According to r2SCAN+rVV10, Zn3Ge2Te5 in No. 156 has a density of 5.84 g/cm³, an energy above the convex hull of competing phases of 36 meV atom⁻¹ and a cohesive energy per atom of 2.88 eV/atom.